{"formula": "In₄Al₃P₇", "sg": "#160", "case": "neutral interstitial O atom, 42-atom host supercell", "xc": "r2SCAN", "greatest distance moved by any host atom [Å]": 0.404}